crystal  space group  method  remark  result
HfMoNiSi2  No. 119  HSE12  -  mean atomic volume 14.9 A^3/atom
AlNi3Pt4  No. 139  HSEsol  -  mean atomic volume 13.3 A^3/atom
Ni3In2Sn  No. 191  MACE-MPA-0 (machine-learned potential)  without LO-TO splitting  maximum zone-center phonon frequency (no LO-TO splitting) 224 1/cm
Co4Ni2Pt3  No. 12  r²SCAN  -  mean separation ⟨d⟩ between nickel and its 12 closest neighbors 2.595 Å; mean separation ⟨d⟩ between cobalt and its 12 closest neighbors 2.591 Å